Computed values

| formula | case | method | ²⁷Al nuclear quadrupole coupling constant (NQCC) [MHz] | atomic spin population (Voronoi partitioning) [electrons] |
|---|---|---|---|---|
| alpha-Al₂O₃ | complex of a substitutional Ca impurity at the Al site and H at an interstitial site, charge +1, spin 1/2, about C1 symmetry, nucleus: Al with 6 O at 1.79 to 2.03 Å, 2.01 Å from the atom with the most spin | PBEsol on HSE06 geometries | 4.91 | -0.005 |